First-principles data

gas-phase reaction CH3C(O)CHCCH2 → CH2CCHCO + CH3; CCSD(T)//PBE0-D3(BJ) (remark: not checked against measurements); reaction enthalpy at 298 K 356.8 kJ mol⁻¹
an O vacancy near the interface of SiO2 on 4H-SiC(1-100), 5.5 Å into the amorphous SiO2 from interface 2, at a site bonded to 2 Si; HISS (remark: one site in one model; the same calculation in HSE06 missed its lab check); Et − Ev (+2/0), 4H-SiC 0.83 eV
monoclinic HfO2 [P21/c], B replacing Hf, charge -1, B relaxed off the site, like an interstitial beside a vacancy, no free-carrier scattering, 1e20 defects/cm³; PBEsol (partly with r²SCAN force constants) + T-matrix and Boltzmann transport (remark: the same calculation in r2SCAN missed its lab check on dopants that give free carriers; the defect's scattering is probably a little low; the host's anharmonic force constants fit less well than usual); average rate of phonon scattering by defects at 1.5 THz 12 ns⁻¹; average rate of phonon scattering by defects at 2 THz 38 ns⁻¹; average rate of phonon scattering by defects at 3 THz 83 ns⁻¹; average rate of phonon scattering by defects at 4 THz 93 ns⁻¹; average rate of phonon scattering by defects at 6 THz 110 ns⁻¹; average rate of phonon scattering by defects at 8 THz 120 ns⁻¹
CO(ads) layer on NiSi(010) (Ni/Si-term., b < a < c), 1.16 nm² cell; RPBE//rev-vdW-DF2 (remark: not checked against measurements); mean energy of adsorption per adsorbed species at 0.9 nm⁻² (more negative = stronger binding, zero = unbound) -0.86 eV; mean energy of adsorption per adsorbed species at 3.5 nm⁻² (more negative = stronger binding, zero = unbound) -0.79 eV; mean energy of adsorption per adsorbed species at 5.2 nm⁻² (more negative = stronger binding, zero = unbound) -0.77 eV; mean energy of adsorption per adsorbed species at 6.9 nm⁻² (more negative = stronger binding, zero = unbound) -0.72 eV; mean energy of adsorption per adsorbed species at 8.7 nm⁻² (more negative = stronger binding, zero = unbound) -0.71 eV; mean energy of adsorption per adsorbed species at 10.4 nm⁻² (more negative = stronger binding, zero = unbound) -0.53 eV
three-coordinated Si defect (2 × Si, 1 × O neighbors) near the interface of Si(001) with a SiO2/HfO2 stack, SiO2 next to the Si, 0.5 Å into the Si from interface 4, the lower (001) face of Si against SiO2, total charge +1, reaction: Si-H → bare Si + H in a nearby bond; r²SCAN (remark: one path at one site in one model; the same calculation in HSE06 missed its lab check); reverse reaction barrier 0.87 eV
AlN [P63mc], brittle cleavage along a (10-10) sheet of P solutes occupying N lattice sites, wurtzite structure, 1.62 P per nm² or 1 per 4 primitive cells of the plane, neutral cell, cut between atomic planes 1.79 Å apart, with Al and N outermost on both sides; r²SCAN; unrelaxed separation energy at an opening displacement of 0.25 Å 0.547 J/m^2; unrelaxed separation energy at an opening displacement of 0.45 Å 1.347 J/m^2; unrelaxed separation energy at an opening displacement of 0.65 Å 2.173 J/m^2; unrelaxed separation energy at an opening displacement of 0.9 Å 3.082 J/m^2; unrelaxed separation energy at an opening displacement of 1.4 Å 4.324 J/m^2; unrelaxed separation energy at an opening displacement of 2.2 Å 5.158 J/m^2
diamond cubic Si [Fd-3m], interstitial Ti, net spin 2 μB at charge +2 and 3 μB at charge +1; HSE06 (remark: this level is far from its measurements); total mass-weighted distortion ΔQ (+2/+1) 0.83 amu^½ Å; largest atomic displacement between the +2 and +1 charge states 0.06 angstrom
reaction (Cp)* → cyclo[CCHCHCHCH]* + H* on Si-terminated CoSi2(111) precovered with 2.0 Co(Cp) per nm², 1.49 nm² cell; harmonic transition-state theory on optB88-vdW//rev-vdW-DF2 (remark: the same calculation in rev-vdW-DF2 missed its lab check on clean surfaces' barriers); log10(kf/s⁻¹) at 200 °C 7.7; log10(kf/s⁻¹) at 300 °C 8.7; log10(kf/s⁻¹) at 400 °C 9.3; log10(k_rev/s⁻¹) at 300 °C, per site at unit coverages 7.1
the gas-phase dissociation ZrCl3 → ZrCl2 + Cl; B2GP-PLYP-D3(BJ)//ωB97X-D3(BJ) (remark: not checked against measurements); 0 K bond dissociation energy 5.29 eV
process SiHI2(g) + e⁻ → SiI2(g) + H⁺(g) + 2e⁻; B2GP-PLYP-D3(BJ)//ωB97X-D3(BJ) (remark: not checked against measurements); thermodynamic energy threshold E_thr at 0 K 15.66 eV
Ge(100)-(2×1), with one H on each dimer atom, band of the antisymmetric C-H stretch of CH3 bonded to N (the higher in wavenumber of 2 such; 3 modes per cell) at the reacting site after the step Ge-H* + Hf(NMe2)4 → Ge-Hf(NMe2)3* + HNMe2, 1.3 nm² cell; PBEsol (remark: the product may have lower forms); intensity-weighted average harmonic wavenumber 3012 cm⁻¹
diamond (C), F substitutional, neutral, 1 unpaired electron, 1e20 defects/cm³; HSE06 (partly with r²SCAN force constants) + T-matrix and Boltzmann transport (remark: the same calculation in r2SCAN missed its lab check; leaves out scattering by the defect's spin or reorientation; from a small supercell, whose images affect the defect strongly); mean rate of pure mass-difference scattering of phonons by defects at 4 THz 0.014 ns⁻¹; mean rate of pure mass-difference scattering of phonons by defects at 6 THz 0.078 ns⁻¹; mean rate of pure mass-difference scattering of phonons by defects at 8 THz 0.28 ns⁻¹; mean rate of pure mass-difference scattering of phonons by defects at 12 THz 2.2 ns⁻¹; mean rate of pure mass-difference scattering of phonons by defects at 16 THz 15 ns⁻¹; mean rate of pure mass-difference scattering of phonons by defects at 24 THz 25 ns⁻¹
amorphous Ga-Zn-O with Ga:Zn = 1:5, Zn atom (bonded to 3 O and 1 H; to 4 O without the defect; 1.66 Å from the defect) at an O vacancy holding one H (charge +1; as H on metal; the missing O was bonded to 4 Zn; nearest metals Zn at 1.7 Å, Zn at 2.1 Å, Zn at 2.7 Å, Zn at 2.7 Å and Ga at 3.2 Å); LAK on r²SCAN geometries (remark: such values missed their lab check; a learned potential made the glass); nuclear quadrupole coupling constant C_Q of ⁶⁷Zn 17.8 MHz
SH adsorbate on the clean (111) surface of copper, coverage 1.14 per nm², intact; r²SCAN+rVV10; length of the shortest adsorbate-to-surface S-Cu bond 2.27 angstrom; largest S-H bond length change upon adsorption 0.021 angstrom
surface decomposition of SiH2N(CH3)2* to SiHN(CH3)2* + H* on the Si termination of NbSi2(10-12); harmonic transition-state theory on r²SCAN+rVV10//rev-vdW-DF2 (remark: the same calculation in rev-vdW-DF2 missed its lab check on barriers); log10(kf/s⁻¹) at 200 °C 9.8; log10(kf/s⁻¹) at 300 °C 10.4; log10(kf/s⁻¹) at 400 °C 10.8; log10(k_rev/s⁻¹) at 300 °C, per site at unit coverages 8.6
gas-phase reaction PdMe2(cod) → PdMe2 + cod, cod: 1,5-cyclooctadiene; CCSD(T)//PBE0-D3(BJ) (remark: not checked against measurements); bond dissociation enthalpy (BDE) at 298 K 174.4 kJ mol⁻¹